r2SCAN+U+rVV10 run on triclinic bismuth nickel oxide in P-1, (010) surface (remark: may be polar) finished: surface energy = 1.07 J/m2
r2SCAN+rVV10 run on rhombohedral HoLiS2 in R-3m, (10-17) surface finished: surface energy = 0.66 J/m2
r²SCAN run on orthorhombic Ag5O4Si in Pnnm, (101) surface finished: surface energy = 0.58 J/m2
r²SCAN run on W3Al in Pm-3n, (321) surface finished: surface energy = 3.33 J/m2
r2SCAN+rVV10 run on Ca3As4 in Fdd2, (111) surface finished: surface energy = 0.71 J/m2
r2SCAN+rVV10 run on rhombohedral La6O12W in R-3, (21-31) surface finished: surface energy = 0.89 J/m2
r²SCAN run on tetragonal dizinc stannate in P4_122, (110) surface finished: surface energy = 1.21 J/m2
r²SCAN run on B32 LiZn, (221) surface finished: surface energy = 0.83 J/m2
r²SCAN run on tetragonal Co5Sc4Ti in P4/mmm, (111) surface finished: surface energy = 2.05 J/m2
r²SCAN run on orthorhombic O4S3Y4 in Amm2, (001) surface finished: surface energy = 1.03 J/m2
r²SCAN run on tetragonal Al2CS in I-42d, (101) surface (remark: may be polar) finished: surface energy = 1.83 J/m2
r²SCAN run on orthorhombic Ge5Y3, (101) surface finished: surface energy = 0.86 J/m2
r²SCAN run on rhombohedral InS6Sc3 in R3, (0001) surface, alternate slab termination finished: surface energy = 0.36 J/m2
r2SCAN+rVV10 run on orthorhombic lead monosulfide in Pnma, (011) surface finished: surface energy = 0.28 J/m2
r²SCAN run on orthorhombic cupric chromate in Cmcm, (112) surface finished: surface energy = 0.39 J/m2
r2SCAN+rVV10 run on tetragonal Al2BiSb in I-42d, (116) surface finished: surface energy = 0.75 J/m2
r²SCAN run on trigonal CTi6 in P-31m, (2-1-11) surface finished: surface energy = 2.12 J/m2
r²SCAN run on triclinic Ba3O11Te4 in P-1, (01-1) surface finished: surface energy = 0.32 J/m2
r²SCAN run on SrCo7Pd24 in Pm-3m, (111) surface finished: surface energy = 1.36 J/m2
r2SCAN+rVV10 run on tetragonal BeMgP4Sn2 in I-4, (110) surface finished: surface energy = 0.99 J/m2
r²SCAN run on hexagonal AuPbSm in P6_3mc, (11-23) surface finished: surface energy = 1.03 J/m2
r2SCAN+rVV10 run on rhombohedral Ca4CoO6 in R-3c, (02-21) surface finished: surface energy = 1.44 J/m2
r²SCAN run on tetragonal Li3N5W2 in I4_1, (121) surface (remark: perhaps lowered by a distortion) finished: surface energy = 0.97 J/m2
r²SCAN run on cubic Ba2BiDyO6 in Fm-3m, (110) surface finished: surface energy = 1.20 J/m2
r2SCAN+rVV10 run on tetragonal AgBHg2Se4 in I-4, (102) surface (remark: perhaps lowered by a distortion) finished: surface energy = 0.38 J/m2
r²SCAN run on monoclinic B4Ba4CaLiO28Si8 in Cm, (11-1) surface finished: surface energy = 0.91 J/m2
r²SCAN run on GdRh2 in Fd-3m, (331) surface finished: surface energy = 1.83 J/m2
r²SCAN run on Zr4MnCu in P4/mcc, (110) surface finished: surface energy = 1.87 J/m2
r2SCAN+rVV10 run on tetragonal GeS3Y4 in I4/mmm, (100) surface finished: surface energy = 0.89 J/m2
r²SCAN run on orthorhombic Co3Ni13 in Amm2, (010) surface finished: surface energy = 2.11 J/m2
r2SCAN+rVV10 run on monoclinic I6SSn4 in C2/m, (10-1) surface finished: surface energy = 0.18 J/m2
r²SCAN run on DyIr2Si2 in I4/mmm, (001) surface, another cut finished: surface energy = 1.76 J/m2